Computed values

Q: What does HSE06 on r2SCAN geometries give for a Ga atom (neighbours O at 1.82, 1.83, 1.85 and 1.88 Å; nearest metal Ga at 2.85 Å; 4.77 Å from the defect) at an O vacancy holding one H (charge 0; as H on metal; the missing O was bonded to 2 In and 1 Ga; nearest metals Ga at 1.7 Å, In at 2.7 Å, Zn at 3.3 Å, Ga at 3.3 Å and In at 3.4 Å) in low-density a-InGaZnO4 model with ρ = 4.75 g·cm⁻³ (remark: not checked against measurements; a learned potential made the glass; this method's Ga and In couplings were 30 to 70% too small in two measured radicals; the isotropic part lacks core polarization)?
A: The isotropic hyperfine parameter for ⁶⁹Ga is 44.7 MHz, the ⁶⁹Ga hyperfine tensor principal component with the smallest absolute value is 42.4 MHz, the intermediate-magnitude principal value of the ⁶⁹Ga hyperfine tensor is 42.8 MHz and the ⁶⁹Ga hyperfine coupling Azz (largest-magnitude principal value) is 48.9 MHz.

Task: estimate the DFT-PBEsol result for the band of the antisymmetric N-C stretch of CH3 bonded to N (mixed with the rock of CH3 bonded to N; skeletal bend at HfH bonded to five C, N and O; one mode per cell) at the reacting site after the step O-Hf(C5H5)(NMe2)2* → O-HfH(C5H5)(NMe2)* + MeN=CH2 (earlier: HfCp(NMe2)3 binds at O-H and loses NMe2 as HNMe2) on α-cristobalite SiO2(101) slab bearing 4.9 single silanols (≡Si-OH) per square nanometer of surface (1.6 nm² cell) (remark: not checked against measurements; the product may have lower forms; rough, from few k-points).
Answer: IR intensity per cell summed over both in-plane directions 1.5 km/mol